the gas-phase ion-pair formation e⁻ + Ge(OEt)4 → Ge(OEt)3⁻ + OEt⁺ (rearranged) + e⁻; r2SCAN-D4//ωB97X-D3(BJ) (remark: not checked against measurements); thermochemical threshold energy at 0 K: 7.53 eV
the gas-phase dissociative electron attachment e⁻ + SnMe3(vinyl) → SnMe2(vinyl) + CH3⁻; CCSD(T)//ωB97X-D3(BJ) (remark: not checked against measurements); thermochemical threshold energy at 0 K: 2.93 eV
the gas-phase dissociative ionization e⁻ + SiH(CF3) → Si(CF3)⁺ (rearranged) + H + 2 e⁻; PBE0-D3(BJ)//ωB97X-D3(BJ) (remark: not checked against measurements); thermochemical threshold energy at 0 K: 9.88 eV
gas-phase ion-pair formation e⁻ + SiCl3(NEt2) → SiCl2(NEt2)⁺ + Cl⁻ + e⁻; PBE0-D3(BJ)//ωB97X-D3(BJ) (remark: not checked against measurements); thermochemical threshold energy at 0 K: 7.69 eV
gas-phase dissociative electron attachment e⁻ + RuCpEt → RuCp + C2H5⁻; B2GP-PLYP-D3(BJ)//ωB97X-D3(BJ) (remark: not checked against measurements); thermochemical threshold energy at 0 K: 3.54 eV
neutral loss of SH on electron ionization of gaseous Al(SH)3 (products: Al(SH)2⁺ + SH + 2 e⁻); CCSD(T)//ωB97X-D3(BJ) (remark: not checked against measurements); thermochemical threshold energy at 0 K: 11.14 eV
gas-phase dissociative ionization e⁻ + FeCpCl(CO) → FeCl(CO)⁺ + Cp + 2 e⁻; r2SCAN-D4//ωB97X-D3(BJ) (remark: not checked against measurements; a ground state's spin is unsure); thermochemical threshold energy at 0 K: 11.23 eV
the gas-phase ion-pair formation e⁻ + Si(tBu)Cl2 → SiCl2⁻ + tBu⁺ + e⁻; CCSD(T)//ωB97X-D3(BJ) (remark: not checked against measurements); thermochemical threshold energy at 0 K: 7.37 eV
gas-phase dissociative ionization e⁻ + W(CO)5(CNMe) → W(CO)5⁺ + CNMe + 2 e⁻, CNMe: methyl isocyanide; r2SCAN-D4//ωB97X-D3(BJ) (remark: not checked against measurements); thermochemical threshold energy at 0 K: 10.79 eV
gas-phase dissociative ionization e⁻ + IrCp(cod) → Ir(cod) + Cp⁺ + 2 e⁻, cod: 1,5-cyclooctadiene; PBE0-D3(BJ)//ωB97X-D3(BJ) (remark: not checked against measurements); thermochemical threshold energy at 0 K: 13.17 eV
HfH + O⁻ channel of DEA to gaseous Hf(O)H; r2SCAN-D4//ωB97X-D3(BJ) (remark: not checked against measurements); thermochemical threshold energy at 0 K: 6.60 eV
gas-phase DEA channel Ni(CO)2(NH3) + e⁻ → Ni(CO)2⁻ + NH3; ωB97M-V//ωB97X-D3(BJ) (remark: not checked against measurements; the double hybrid and the other functionals disagree); thermochemical threshold energy at 0 K: 0.42 eV
gas-phase dissociative ionization e⁻ + CoCl2(py) → CoCl2 + pyridine⁺ + 2 e⁻, py: pyridine; r2SCAN-D4//ωB97X-D3(BJ) (remark: not checked against measurements); thermochemical threshold energy at 0 K: 10.14 eV
reaction GaBr2I(g) + e⁻ → GaBr2⁺(g) + I(g) + 2e⁻; r2SCAN-D4//ωB97X-D3(BJ) (remark: not checked against measurements); thermochemical threshold energy at 0 K: 10.75 eV
formation of the IrO⁺/I⁻ ion pair in electron collisions with free IrOI molecules; CCSD(T)//ωB97X-D3(BJ) (remark: not checked against measurements; some of this molecule's thresholds have a large triples correction; a ground state's spin is unsure); thermochemical threshold energy at 0 K: 9.31 eV
the gas-phase dissociative ionization e⁻ + TaF5(py) → TaF5 + pyridine⁺ + 2 e⁻, py: pyridine; B2GP-PLYP-D3(BJ)//ωB97X-D3(BJ) (remark: not checked against measurements); thermochemical threshold energy at 0 K: 10.68 eV
the gas-phase dissociative ionization e⁻ + CF3OCF3 → CF3O⁺ (much stretched) + CF3 + 2 e⁻, parent molecule: bis(trifluoromethyl) ether; ωB97M-V//ωB97X-D3(BJ) (remark: DFT may falsely share the charge between the ion's pieces); thermochemical threshold energy at 0 K: 17.35 eV
gas-phase dissociative ionization e⁻ + LaCp2 → LaCp⁺ + Cp + 2 e⁻; PBE0-D3(BJ)//ωB97X-D3(BJ) (remark: not checked against measurements); thermochemical threshold energy at 0 K: 8.96 eV
the gas-phase dissociative ionization e⁻ + tBuF → CH3CFCH3⁺ + CH3 + 2 e⁻, parent molecule: tert-butyl fluoride; B2GP-PLYP-D3(BJ)//ωB97X-D3(BJ) (remark: this method's mean absolute error is over its lab check's limit); thermochemical threshold energy at 0 K: 10.79 eV
the gas-phase dissociative ionization e⁻ + CHFCl2 → CHFCl⁺ + Cl + 2 e⁻; PBE0-D3(BJ)//ωB97X-D3(BJ); thermochemical threshold energy at 0 K: 11.85 eV
gas-phase dissociative electron attachment e⁻ + GeMe3 → GeMe2⁻ + CH3; CCSD(T)//ωB97X-D3(BJ) (remark: not checked against measurements); thermochemical threshold energy at 0 K: 1.52 eV
the gas-phase dissociative electron attachment e⁻ + SiH3(CH2SiMe3) → SiH3 + CH2SiMe3⁻; PBE0-D3(BJ)//ωB97X-D3(BJ) (remark: not checked against measurements); thermochemical threshold energy at 0 K: 2.91 eV
the gas-phase dissociative ionization e⁻ + CH2 → CH⁺ + H + 2 e⁻; r2SCAN-D4//ωB97X-D3(BJ) (remark: not checked against measurements); thermochemical threshold energy at 0 K: 15.64 eV
POF⁻ + F dissociation channel of electron attachment to an isolated POF2 molecule; r2SCAN-D4//ωB97X-D3(BJ) (remark: not checked against measurements); thermochemical threshold energy at 0 K: 2.62 eV
free-electron attachment to gas-phase Ir(C2H4) producing the atomic iridium anion and neutral C2H4; ωB97M-V//ωB97X-D3(BJ) (remark: not checked against measurements); thermochemical threshold energy at 0 K: 0.51 eV
gas-phase reaction e + MoBr2(CO)3 → CO⁺ + MoBr2(CO)2 + 2e; r2SCAN-D4//ωB97X-D3(BJ) (remark: not checked against measurements; a ground state's spin is unsure); thermochemical threshold energy at 0 K: 14.97 eV
gas-phase ion-pair formation e⁻ + SiF2(NEtMe) → SiF(NEtMe)⁺ + F⁻ + e⁻; CCSD(T)//ωB97X-D3(BJ) (remark: not checked against measurements); thermochemical threshold energy at 0 K: 9.88 eV
the gas-phase dissociative electron attachment e⁻ + RuCl2(CO)3 → RuCl(CO)3⁻ + Cl; PBE0-D3(BJ)//ωB97X-D3(BJ) (remark: not checked against measurements); thermochemical threshold energy at 0 K: 0.20 eV
gas-phase dissociative electron attachment e⁻ + AlMe2(NMe2) → AlMe(NMe2) + CH3⁻; PBE0-D3(BJ)//ωB97X-D3(BJ) (remark: not checked against measurements); thermochemical threshold energy at 0 K: 3.49 eV
gas-phase dissociative ionization e⁻ + Zn(OH)(iPr-amd) → Zn(iPr-amd)⁺ + OH + 2 e⁻, iPr-amd: N,N'-diisopropylacetamidinato; B2GP-PLYP-D3(BJ)//ωB97X-D3(BJ) (remark: not checked against measurements); thermochemical threshold energy at 0 K: 10.59 eV
gas-phase formation of a rearranged NiPr2⁺ ion via e⁻ + AlH(NiPr2) → AlH + NiPr2⁺ + 2e⁻; r2SCAN-D4//ωB97X-D3(BJ) (remark: not checked against measurements); thermochemical threshold energy at 0 K: 7.81 eV
GeH3⁻ + H dissociation channel of electron attachment to an isolated GeH4 molecule; B2GP-PLYP-D3(BJ)//ωB97X-D3(BJ) (remark: not checked against measurements); thermochemical threshold energy at 0 K: 2.00 eV